DFT results

* Bi2Ge2O7 (C2/m, #12), point defect H_O (site 2 of 3), 1-in-21 replacement: HSE06 calculated widest DOS gap near the Fermi level E_F 2.661 eV, calculated HOMO-LUMO energy gap ΔE_HL 0.000 eV
* Mg3Cu8In (Cm, #8): BEEF-vdW electronic density of states near the Fermi level (within about 0.4 eV) 0.390 states/eV per atom
* BaPd2PSb (I4/mmm, #139), neutral point defect Va_Ba, 30 atoms per supercell, pure elements as reference: BLYP (remark: doubtful: it includes the strain energy of another functional's geometry) defect formation energy 3.49 eV
* SrCa3Ge2O8 (Amm2, #38): MACE-MPA-0 (machine-learned potential) volume 12.5 Å³ per atom